Simulation summary

Sm2O2(CO3) [C2/c, monoclinic] was studied in r²SCAN, where its εs equals 11.2.
Sc2GaAlO6 [P21/c, monoclinic] was studied in r²SCAN, where its εs equals 20.7.